Simulation summary

* Mo6Fe4Zn3O24 (space group P-1): r2SCAN+U saturation magnetisation μ_0M_s 0.32 T
* GaCo4Nb (space group F-43m): DFT (r2SCAN) saturation magnetisation μ_0M_s 0.94 T, electron spin polarisation at ε_F -82 %
* AgBa4AsI2 (space group P2/m): r2SCAN+rVV10 saturation magnetisation μ_0M_s 0.031 T, electron spin polarisation at ε_F -3 %
* Ce6BO6N3 (space group P21): DFT (r2SCAN) saturation magnetisation μ_0M_s 0.18 T, electron spin polarisation at ε_F 81 %
* AmRbFr2F6 (space group R-3m): DFT (r2SCAN) saturation magnetisation μ_0M_s 0.29 T
* AgCo2Sc5 (space group I4/mcm): DFT (r2SCAN) saturation magnetisation μ_0M_s 0.021 T, electron spin polarisation at ε_F -7 %
* GaPtNb6 (space group Pm-3): DFT (r2SCAN) saturation magnetisation μ_0M_s 0.085 T, electron spin polarisation at ε_F 18 %
* ScCeSi (space group I4/mmm): DFT (r2SCAN) saturation magnetisation μ_0M_s 0.32 T, electron spin polarisation at ε_F 83 %
* ZrMnCu4 (space group F-43m): DFT (r2SCAN) saturation magnetisation μ_0M_s 0.55 T, electron spin polarisation at ε_F -16 %
* CrW3B2 (space group Fmm2): DFT (r2SCAN) saturation magnetisation μ_0M_s 0.27 T, electron spin polarisation at ε_F 43 %
* CuLi3F6 (space group Pna21): DFT (r2SCAN) saturation magnetisation μ_0M_s 0.24 T
* Os3Ba2KO12 (space group R-3m): DFT (r2SCAN) saturation magnetisation μ_0M_s 0.046 T, electron spin polarisation at ε_F -95 %
* V2CuF12 (space group P-1): r2SCAN+rVV10 saturation magnetisation μ_0M_s 0.065 T
* Ac2CeTl3Te6 (space group C2/m): r2SCAN+rVV10 saturation magnetisation μ_0M_s 0.025 T
* Sr13Mg2 (space group P-1): DFT (r2SCAN) saturation magnetisation μ_0M_s 0.016 T, electron spin polarisation at ε_F 31 %
* VPuKBr6 (space group P-31c): r2SCAN+U+rVV10 saturation magnetisation μ_0M_s 0.31 T